Within HSE06 ΔSCF on r²SCAN+rVV10 geometries, a surface Ge atom (bonded to 3 Ge, and to F of the adsorbate; 0.4 Å below the adsorbate-free surface's top heavy atom) beside reacted SF4 (split into F2S (on Ge) and 2 × F (on Ge)) on pristine p(2×2)-reconstructed Ge(100) with buckled dimers (coverage 0.78 × 10¹⁴ cm⁻²) (remark: its lab check passed, but had no case like this; a 3p hole stands in for the 3d one; other products may be lower) is found to have an E_B(Ge 3d5/2) (adsorbate-free surface E_vac = 0, calibrated to one experimental line) of 34.19 eV and a Ge 3d5/2 binding energy shift relative to the substrate peak of 0.37 eV.